At the DFT-LDA level, a (100)-oriented surface of Pd2HgCoO4 in C2/m (t_film = 17.7 Å) shows a work function of 4.50 eV.
According to PET-OMat-S (machine-learned potential), ScZn2 in I41/amd has a shear modulus (Hill average) of 22.44 GPa, a Young's modulus (Hill average) of 60.87 GPa, an elastic constant C11 of 111.2 GPa, an elastic constant C12 of 41.21 GPa, an elastic constant C13 of 65.96 GPa and an elastic constant C33 of 72.34 GPa.
According to DFT-LDA, the (100) surface of ZrTiO4 in I-4m2 (5.9 Å film) has an electron affinity of 4.57 eV.
At the GGA-PBE level, the (110) surface of LuReNiAl in F-43m (4.4 Å film) shows a density of states within about 0.2 eV of the Fermi level of 0.933 states/eV per atom.
According to rev-vdW-DF2, CuCrTe2 in P-4m2 (remark: without LO-TO splitting) has a highest zone-center phonon of 250 cm⁻¹.
At the GGA-PBEsol level, PtPd2NiSi2Ge2 in Pm shows a mean distance from Ge to its 6 nearest neighbours of 2.500 Å and a mean distance from Si to its 6 nearest neighbours of 2.498 Å.
According to GGA-PBEsol, a (110)-oriented surface of PbSnO3 in Cmcm (t_film = 6.2 Å) has an ionization energy of 5.50 eV.
According to GGA-PBE, a (110)-oriented surface of InP (t_film = 8.4 Å) has an ionization energy of 5.24 eV. As measured, it has an ionisation energy of 5.69 eV (zincblende, (110) face, 300 K, photoemission).
At the RPBE level, a (110)-oriented surface of GaAs (t_film = 12.2 Å) shows an electron affinity of 4.04 eV. As measured, it has an electron affinity of 4.07 eV (single crystal, (110) face, photoelectric threshold minus gap).
According to HSE, a (010)-oriented surface of InAl3AsBi3 in Cm (t_film = 8.9 Å) has an electron affinity of 3.72 eV.
According to GGA-PBEsol, TiBiRu2O6 in R3 has a density of states within about 0.4 eV of the Fermi level of 0.515 states/eV per atom, a spin polarisation near the Fermi level of -30.63 % and a largest spin moment on one atom of 0.368 μB.
At the GGA-PBEsol level, a neutral W vacancy (next to 3 S and 3 Se) in W2Mo3S3Se7 in Cm (30-atom cell) shows a net spin moment of the cell of 0.000 μB and a largest spin moment on one atom of 0.000 μB.